HSE06 on r2SCAN geometries gives an O atom (bonded to 2 Ga and 1 Zn at 1.82 to 2.05 Å) in amorphous Ga-Zn mixed oxide with a molar Ga-to-Zn ratio of 2:1 (pristine structure from quench run 6) (remark: such values missed their lab check; a learned potential made the glass) a NQCC C_Q for ¹⁷O of -5.14 MHz. HSE06 on r2SCAN geometries predicts that an O atom (bonded to 3 Ga; 3.44 Å from the defect) at an O vacancy (charge 0; the missing O was bonded to 3 Ga; nearest metals Ga at 1.4 Å, Ga at 1.6 Å, Ga at 2.6 Å, Ga at 3.3 Å and Ga at 3.3 Å) in amorphous Ga-Zn mixed oxide with a molar Ga-to-Zn ratio of 5:1 (remark: such values missed their lab check; a learned potential made the glass; includes a lasting rearrangement of the glass) has a NQCC C_Q for ¹⁷O of 4.36 MHz. LAK on r2SCAN geometries predicts that an O atom (bonded to 1 Ga and 3 Zn; 3.11 Å from the defect) at an O vacancy (charge 0; the missing O was bonded to 2 Ga and 2 Zn; nearest metals Ga at 1.5 Å, Ga at 1.6 Å, Zn at 2.5 Å, Zn at 2.8 Å and Zn at 3.3 Å) in In-Ga-Zn oxide (amorphous, 1:1:4 metal atomic ratio) (remark: such values missed their lab check; a learned potential made the glass; includes a lasting rearrangement of the glass) has a NQCC C_Q for ¹⁷O of -2.08 MHz. LAK on r2SCAN geometries gives an O atom (of a hydroxyl; neighbours Ga at 1.95 Å (which has 5 O), In at 2.12 Å (6 O); H at 0.982 Å; 0.98 Å from the defect) at interstitial H (charge +1; as a hydroxyl; nearest metals Ga at 2.3 Å, Ga at 2.6 Å, In at 2.8 Å, Zn at 2.9 Å and In at 3.0 Å) in non-crystalline InGaZnO4 formed by cooling at 3 kelvin per picosecond (remark: such values missed their lab check; a learned potential made the glass; includes a lasting rearrangement of the glass; the sign means little, as η is near 1) a NQCC C_Q for ¹⁷O of -5.70 MHz and a quadrupole asymmetry parameter η of 0.91. r2SCAN meta-GGA gives an O atom (bonded to 1 In and 3 Zn; 2.86 Å from the defect) at an O vacancy (charge +2; the missing O was bonded to 4 In; nearest metals In at 2.6 Å, In at 2.7 Å, In at 2.7 Å, In at 2.8 Å and Zn at 3.4 Å) in amorphous In-Zn mixed oxide with a molar In-to-Zn ratio of 1:1 (remark: such values missed their lab check; a learned potential made the glass; includes a lasting rearrangement of the glass) a NQCC C_Q for ¹⁷O of -4.10 MHz and a quadrupole asymmetry parameter η of 0.27. r2SCAN meta-GGA gives an O atom (bonded to 3 In; 3.73 Å from the defect) at interstitial H (charge +1; as a hydroxyl; nearest metals Ga at 2.3 Å, In at 2.6 Å, In at 2.7 Å, In at 2.9 Å and In at 2.9 Å) in amorphous In-Ga-Zn oxide (In:Ga:Zn = 2:3:1) (remark: such values missed their lab check; a learned potential made the glass) a NQCC C_Q for ¹⁷O of 5.71 MHz and a quadrupole asymmetry parameter η of 0.46. LAK on r2SCAN geometries gives an O atom (bonded to 3 Ga; 3.28 Å from the defect) at interstitial H (charge -1; as H on metal; nearest metals Ga at 1.5 Å, Ga at 2.7 Å, Ga at 2.8 Å, Ga at 2.9 Å and Ga at 3.1 Å) in amorphous In-Ga mixed oxide with a molar In-to-Ga ratio of 1:5 (remark: such values missed their lab check; a learned potential made the glass; usually not the lowest form at this charge; the sign means little, as η is near 1) a NQCC C_Q for ¹⁷O of -4.82 MHz. HSE06 on r2SCAN geometries predicts that an O atom (bonded to 1 In and 3 Zn at 1.98 to 2.20 Å) (the lower in coupling of 2 such) in amorphous In-Zn mixed oxide with a molar In-to-Zn ratio of 1:3 (pristine structure from quench run 7) (remark: such values missed their lab check; a learned potential made the glass) has a NQCC C_Q for ¹⁷O of -1.83 MHz. r2SCAN meta-GGA predicts that an O atom (bonded to 2 In and 1 Ga at 1.90 to 2.21 Å) in amorphous In-Ga mixed oxide with a molar In-to-Ga ratio of 2:1 (pristine structure from quench run 3) (remark: such values missed their lab check; a learned potential made the glass) has a NQCC C_Q for ¹⁷O of 4.52 MHz and a quadrupole asymmetry parameter η of 0.73. LAK on r2SCAN geometries predicts that an O atom (bonded to 3 In and 1 Zn; 3.02 Å from the defect) at an O vacancy holding one H (charge -1; as H on metal; the missing O was bonded to 3 In; nearest metals In at 1.8 Å, In at 2.1 Å, In at 2.4 Å, In at 3.4 Å and In at 3.6 Å) in amorphous In-Zn oxide (In:Zn = 5:1) (remark: such values missed their lab check; a learned potential made the glass; it may ionize in a larger cell; metals trap two of the electrons, and in HSE06 such forms are almost never as stable as charge +1) has a NQCC C_Q for ¹⁷O of 1.14 MHz. r2SCAN meta-GGA gives an O atom (bonded to 2 In and 1 Ga; 3.67 Å from the defect) at an O vacancy holding one H (charge -1; as H on metal; the missing O was bonded to 3 In and 1 Ga; nearest metals In at 1.9 Å, In at 2.0 Å, Ga at 2.1 Å, In at 2.7 Å and Ga at 3.7 Å) in amorphous In-Ga mixed oxide with a molar In-to-Ga ratio of 3:1 (remark: such values missed their lab check; a learned potential made the glass; it may ionize in a larger cell; metals trap two of the electrons, and in HSE06 such forms are almost never as stable as charge +1) a NQCC C_Q for ¹⁷O of 3.39 MHz and a quadrupole asymmetry parameter η of 0.10. r2SCAN meta-GGA predicts that an O atom (bonded to 2 In and 1 Zn at 1.97 to 2.10 Å) in In-Ga-Zn oxide (amorphous, 2:1:3 metal atomic ratio) (pristine structure from quench run 3) (remark: such values missed their lab check; a learned potential made the glass) has a NQCC C_Q for ¹⁷O of 4.32 MHz and a quadrupole asymmetry parameter η of 0.57.